First-principles data

1. tetragonal CuAl2 [I4/mcm], freestanding 1.12 nm thick membrane with (101) surface orientation, made, 18-atomic-layer slab, both surfaces Al-terminated, unrelaxed spacing of 0.34 Å to the subsurface Cu layer, ordered H adlayer (4.3 atoms/nm²) on the top surface, T = 300 K, transport along [010]: RPBE on rescaled r²SCAN geometries (remark: not checked against measurements) ballistic conductance per width 7.69 G₀/nm, ballistic conductance per cross-sectional area 0.520 ×10¹⁵ S/m², ratio to the bulk's ballistic conductance per area 0.552, ratio to the bulk's conductivity (at the same constant relaxation time) 0.319
2. amorphous In-Ga-Zn oxide (In:Ga:Zn = 3:1:1), O atom (bonded to 2 In and 2 Zn; 3.27 Å from the defect) at an O vacancy with one H 3.6 Å away (charge -1; as H on metal; the missing O was bonded to 2 In and 1 Zn; the metals nearest to the vacant site are In at 1.6 Å, In at 2.1 Å, In at 2.2 Å, Zn at 2.6 Å and Zn at 3.1 Å): r²SCAN (remark: such values missed their lab check; a learned potential made the glass; it may ionize in a larger cell; metals trap two of the electrons, and in HSE06 such forms are almost never as stable as charge +1) quadrupole coupling C_Q of ¹⁷O -2.60 MHz, field-gradient asymmetry η 0.82
3. an O vacancy holding one H in amorphous In-Ga-Sn oxide (In:Ga:Sn = 1:1:1), mean over sites: r²SCAN (remark: a learned potential made the glass; not checked against measurements; leaves out levels buried in the valence band, so may be too shallow; some of its traps are shallow in r2SCAN, and may ionise in a larger cell) filled Kohn-Sham defect level relative to the conduction band minimum (charge -1) -0.23 eV
4. Si dangling bond back-bonded to three N atoms near the Si3N4/GaN(1-100) interface, 4.5 Å into the amorphous Si3N4 from interface 1, total charge 0, reaction: Si• + H2 → Si-H + H: LC-ωPBE + transition-state theory with a kT/h prefactor (remark: one path at one site in one model; the released atom ends up bonded, not free; not checked against measurements) log10 of the zero-point-corrected forward rate per second (at 125 °C) 8.3, log10 of the zero-point-corrected forward rate per second (at 400 °C) 10.4
5. P21/c monoclinic phase of HfO2 with Sc dopants on 3.12% of cation sites and P co-dopants on 3.12%, unstressed, disorder represented by a single Hf30ScPO64 quasirandom cell: PBEsol (remark: not checked against measurements) shortest edge of the pseudocubic cell 5.104 Å, middle edge of the pseudocubic cell 5.159 Å, longest edge of the pseudocubic cell 5.314 Å
6. clean AlN(0001) surface with aluminum adatoms in a (2×2) arrangement, reaction HCl(g) → Cl* + H* (dissociative adsorption; Cl goes to the Al rest atom and H to the Al adatom) at an adatom and the nearest rest atom (bare Al and bare Al), 1.00 nm² simulation cell: HSE06-D3(BJ)//r²SCAN+rVV10 (remark: not checked against measurements) reaction energy (from the separated reactants to the product) -3.10 eV
7. nitrided SiO2 on the polar faces of 4H-SiC, Si atom (bonded to 1 H at 1.48 Å and 3 C at 1.87 to 1.88 Å; bonded to the added H; 0.8 Å into the 4H-SiC from the interface at the Si face (0001) of 4H-SiC) at interstitial H (charge -1; 0.7 Å into the amorphous SiO2 from the interface at the Si face (0001) of 4H-SiC) in a stack: HSE06 ΔSCF (remark: atoms' shifts narrowly missed their lab check; one small model of the interface; the frozen core made Si's shifts 12% too large in test molecules) core-level Si 2p binding-energy shift (relative to the mean line inside the 4H-SiC without the defect) -0.61 eV
8. a free-standing (001) film of 6 cation layers cut from polar orthorhombic (Pca21) ZrO2, polar axis c, 1×2 cell, with 2 × (OH⁻ added on the positive face and H⁺ added on the negative face), doped with 1 Ba for Zr and 1 O vacancy per 53 Å² cell, dopants in the outermost cation layer at the polarization's negative face: PBEsol on r²SCAN+rVV10 geometries (remark: the same calculation in r2SCAN+rVV10 missed its lab check; includes a lasting rearrangement of the host) segregation energy from the film's middle (negative if favorable) -2.218 eV per Ba
9. gas-phase dissociative electron attachment e⁻ + Ti(OMe)4(NHMe2) → Ti(OMe)3(NHMe2) + OCH3⁻: PBE0-D3(BJ)//ωB97X-D3(BJ) (remark: not checked against measurements) thermochemical threshold energy at 0 K 2.29 eV
10. tetragonal Ru2Al3 [I4/mmm], S_i migration: PBEsol on rescaled r²SCAN geometries (remark: not checked against measurements) migration barrier for diffusion within the (001) plane (without zero-point energy) 2.23 eV, migration barrier for diffusion within the (001) plane (with zero-point energy from r2SCAN) 2.22 eV
11. WCl5 adsorption on the bare alpha-quartz SiO2(0001) slab capped by siloxane bridges, adsorbed without dissociation, 0.70/nm²: r²SCAN+rVV10 net Bader charge on the adsorbate 0.01 e, vacuum level shift on adsorption 0.16 eV, magnitude of the adsorbate's Hirshfeld spin moment 1.00 μB
12. Cu(hfac)(vtms) adsorbed on Al/Cu-terminated η2-CuAl(001) (axes b < c < a), hfac: hexafluoroacetylacetonate, vtms: vinyltrimethylsilane, SiC5H12: optB88-vdW//rev-vdW-DF2 (remark: the same calculation in rev-vdW-DF2 missed its lab check on binding energies) harmonic free energy of adsorption at 10 Pa (200 °C) -2.59 eV, harmonic free energy of adsorption at 10 Pa (300 °C) -2.28 eV, harmonic free energy of adsorption at 10 Pa (400 °C) -1.97 eV
13. Si-I, Au_Si–Sb_Si complex, charge -1, spin 1/2, about Cs symmetry, nucleus: Si with 3 Si at 2.32 to 2.33 Å and 1 Au at 2.35 Å, 2.35 Å from the atom with the most spin: PBEsol on HSE06 geometries net spin on the atom (in its Voronoi cell) 0.019 electrons
14. α-AlF3(01-12) at the hexacoordinated surface site, reaction Al(PMe3)* + 3 F* → Al vacancy + AlF3(PMe3)(g) at a top Al atom (originally bonded to 6 F), in-plane supercell area: 1.92 nm2: r²SCAN+rVV10 (remark: not checked against measurements; a state may be metastable) desorption energy of the etch product 5.91 eV
15. non-crystalline Ga-Zn oxide of metal composition Ga:Zn = 1:2, Ga atom (bonded to 4 O; 3.34 Å from the defect) at an O vacancy holding one H (charge +1; as H on metal; the missing O was bonded to 1 Ga and 3 Zn; nearest metals Zn at 1.8 Å, Zn at 1.9 Å, Zn at 2.8 Å, Ga at 3.0 Å and Zn at 3.2 Å): HSE06 on r²SCAN geometries (remark: such values missed their lab check; a learned potential made the glass; includes a lasting rearrangement of the glass) quadrupole coupling C_Q of ⁷¹Ga 14.2 MHz
16. antipolar orthorhombic (Pbca) Hf0.5Zr0.5O2 with Al on 12.5% of the cation sites and compensating vacancies on 3.12% of the O sites, clamped to the polar phase's (111) plane at -2% biaxial strain, in its own lowest orientation, one quasi-random Hf14Zr14Al4O62 cell: r²SCAN+rVV10 mean Bader charge of Al 2.60 e, mean Bader charge of Hf 2.71 e, mean Bader charge of Zr 2.68 e, mean Bader charge of O -1.39 e
17. SiH3N(CH3)2 on the Si-terminated (10-12) surface of NbSi2 precovered with 16.3 F/nm², periodic surface cell of 1.53 square nanometres: optB88-vdW//rev-vdW-DF2 (remark: the same calculation in rev-vdW-DF2 missed its lab check on clean surfaces; the surface itself rearranges; it may split as it lands; the layer has a lower arrangement that the search missed; may include a further rebuilding of the surface) adsorption energy (negative if bound) -0.69 eV
18. Br-substituted InGaZnO4 (R3m, 6.25% of the O sublattice, 3.1×10²¹ cm⁻³), Ga and Zn on distinct layers, neutral supercell dopants, site coordinated by 1 Ga + 3 Zn, host r2SCAN lattice constants, 3m site symmetry, SOC neglected: r²SCAN (remark: the same calculation in HSE06 missed its lab check; the structure may be peculiar to so small a cell) rise of the absorption edge (undoped host with as many electrons in rigid bands) 1.984 eV, optical effective mass (undoped host with as many electrons in rigid bands) 0.659 m_e, unscreened plasma energy (undoped host with as many electrons in rigid bands) 2.53 eV
19. the gas-phase dissociation WCl5(NCMe)⁻ → WCl4(NCMe)⁻ (rearranged) + Cl, NCMe: acetonitrile: ωB97M-V//ωB97X-D3(BJ) (remark: not checked against measurements; the ion may have a lower form) dissociation energy at 0 K 3.48 eV
20. Si on Hf's site near the interface of Hf0.5Zr0.5O2/SiO2 on Si(001), 0.8 Å into the amorphous SiO2 from interface 2, the first interface of SiO2 with Hf0.5Zr0.5O2, at a site bonded to 5 O: HSE06 (remark: one site in one model; includes a wider rearrangement of the stack; not converged with the cell's size; this method missed its lab check) effective correlation energy U (charge -1) -1.72 eV
21. Ru(0001), with a quarter layer of O in hcp hollows (2×2), band of the rock of CH3 bonded to Ru (the higher in wavenumber of 2 such; one mode per cell) at the reacting site after the step InMe3 → InMe2* + Me*, 1.0 nm² cell: r²SCAN+rVV10 (remark: such values missed their lab check in r2SCAN+rVV10; the product may have lower forms) harmonic wavenumber 685 cm-1, harmonic wavenumber with D in place of H 503 cm-1
22. m-HfO2, W_Hf defect, in the q = +2 charge state: r²SCAN + T-matrix (remark: not checked against measurements; the defect's scattering is probably a little low; a charged defect's resonance can depend on the cell's size; the change in the bonds probably reaches beyond the atoms calculated; the host's anharmonic force constants fit less well than usual) lowest resonant phonon-scattering frequency (sharp or broad, from the scattering phase shifts) 8.0 THz
23. cubic C [Fd-3m], Ag_C defect, charge -2, spin 1/2, about Cs symmetry, nucleus: C with 4 C at 1.52 to 1.55 Å, 5.34 Å from the atom with the most spin, mean of 2 alike: PBEsol on HSE06 geometries isotropic ¹³C hyperfine coupling a 23.7 MHz, axial ¹³C hyperfine coupling b (A∥ = a + 2b) 1.85 MHz, net spin on the atom (in its Voronoi cell) 0.016 electrons
24. reaction Rh(cod)(Cp)* → Rh(Cp)* + cod* on Rh(211) precovered with 11.2 H per nm², 1.78 nm² cell, cod: 1,5-cyclooctadiene: harmonic transition-state theory on RPBE//rev-vdW-DF2 (remark: an adsorbate's ring lies on the surface, and has nearly left its metal; DFT didn't follow the whole path; may be too fast, as any rise to the separated fragments isn't counted; the reactant is unbound in this method, so this means little) log10 of the forward rate constant in s⁻¹ (200 °C) -8.3, log10 of the forward rate constant in s⁻¹ (300 °C) -4.5, log10 of the forward rate constant in s⁻¹ (400 °C) -1.9